Ni2Si (space group Pnma), cleavage on the (001) plane, Co2Si-type structure, axes b < a < c by r²SCAN (remark: this method missed its lab check; leaves out plastic flow and lattice trapping) => mode I critical stress intensity factor from the Griffith criterion, minimized over crack-front directions 1.01 MPa m^0.5, Griffith K_Ic for the toughest crack-front direction 1.06 MPa m^0.5
PbTe (space group Fm-3m, #225), cleavage along the (111) plane by r²SCAN (remark: this method missed its lab check; may depend on the slab's thickness; leaves out plastic flow and lattice trapping) => mode I critical stress intensity factor from the Griffith criterion, minimized over crack-front directions 0.204 MPa m^0.5, Griffith K_Ic for the toughest crack-front direction 0.206 MPa m^0.5